Calculated properties

Task: estimate the M06-SX result for Cs2H2FCl3 in Fmm2 (+2.4% uniaxial strain along [100], other dimensions held).
Answer: calculated band-gap energy 6.04 eV

Q: What does GGA-PBEsol give for ScPdCuGe₂ in I-4m2?
A: The minimum optical phonon frequency ω_min at the Γ point (imaginary modes negative) is 92.43 cm^-1.

Task: estimate the DFT-LDA result for CsKTe in R-3m.
Answer: ΔHf -1.05 eV/atom

Task: estimate the r²SCAN result for SrPbC₄N₄S₄ in C2.
Answer: ΔHf -0.30 eV/atom

Task: estimate the AM05 result for titanium(III) nitride in P6₃/mmc (initially wurtzite).
Answer: product of resistivity and electron mean free path in the ab plane 9.490 10⁻¹⁶ Ω m², c-axis resistivity scaling figure of merit (ρ0λ) 7.055 10⁻¹⁶ Ω m² and energy relative to the rock-salt phase 143.9 meV atom⁻¹

Q: What does GGA-PBEsol give for Mg3InGe8 in R-3m?
A: The mean density of states in a window of roughly ±0.4 eV centred on EF is 0.264 states/eV per atom, the Hill-averaged shear modulus GH is 26.87 GPa, the Young's modulus E in the Hill approximation is 69.20 GPa, the elastic modulus C11 is 101.6 GPa, the elastic modulus C12 is 32.61 GPa and the elastic modulus C13 is 33.25 GPa.

Task: estimate the GGA-PBEsol result for Cs₅F₄Cl in C2/m (remark: doubtful).
Answer: directional harmonic mean hole mass ⟨1/mh*⟩⁻¹ 4.900 m0

Task: estimate the GGA-PBEsol result for Cs2Li4BiSb in Pmm2.
Answer: V/N 31.8 Å^3/atom

Task: estimate the GGA-PBEsol result for ScNiGe in P-62m.
Answer: resistivity ρ at 300 K 28.1 μΩ-cm

Task: estimate the r2SCAN+rVV10 result for NiPSe3 in C2/m (+2.4% biaxial strain in the (001) plane) (remark: not the ground state).
Answer: minimum optical phonon frequency ω_min at the Γ point (imaginary modes negative) 76.24 cm^-1

Task: estimate the r2SCAN+D3(BJ) result for strontium trisulfide in Aea2.
Answer: ΔHf -1.32 eV/atom

Q: What does HSE give for ordered CdSe₀.₂₅Te₀.₇₅ in Pmm2?
A: The V/N is 33.7 Å^3/atom.